ordered SrPdSb0.5As0.5 in C2/m, #12 / PET-OMAD-S (machine-learned potential) / isotropic shear modulus μ (Hill approximation) 21.92 GPa / Young's modulus E in the Hill approximation 58.92 GPa / highest Γ-point phonon frequency of the simulation cell 232.7 cm^-1 / ΔH_mix relative to SrPdSb (P63/mmc) and SrPdAs (P63/mmc) 6.529 meV/atom / Voigt-Reuss-Hill Poisson ratio ν_VRH 0.344 / isotropic aggregate V_P 3.760 km s⁻¹